Calculated properties

At the r2SCAN+rVV10 level, ordered Sn$_{0.25}$Ge$_{0.75}$Se (space group R3m) shows a formation energy per atom of -0.2 eV atom⁻¹.